We ran harmonic transition-state theory on r2SCAN+rVV10//rev-vdW-DF2 on PtCl₂(CO)₂* + SiCl₃* → PtCl(CO)₂* + SiCl₄* on the Si-terminated PtSi(011) surface (b < a < c) (remark: the same calculation in rev-vdW-DF2 missed its lab check on barriers; a pose with a barely broken bond is lower; further bonds break past the saddle) and found that its log10 of the forward rate constant in s⁻¹ (200 °C, per site at unit coverages) is 7.6, its log10 of the forward rate constant in s⁻¹ (300 °C, per site at unit coverages) is 8.5 and its log10 of the forward rate constant in s⁻¹ (400 °C, per site at unit coverages) is 9.1.
When an N atom (in C11H24N3Zr; bonded to 2 C and Zr; accepting an H bond from O; one of 2 alike) of reacted ZrCp(NMe2)3 (turned into C11H24N3Zr (with H from the slab, on O)) on (101)-oriented α-cristobalite SiO₂ with a single-silanol surface concentration of 4.9 × 10¹⁴ cm⁻² (coverage 0.61 per nm²) is calculated with r2SCAN+rVV10 (remark: other products may be lower), the shortest bond length N-C is 1.45 Å, the longest bond length N-C is 1.46 Å, the bond length N-Zr is 2.19 Å, the hydrogen-bond length from H to its acceptor (accepted from O) is 1.69 Å and the height above the adsorbate-free surface's top heavy atom is 1.8 Å.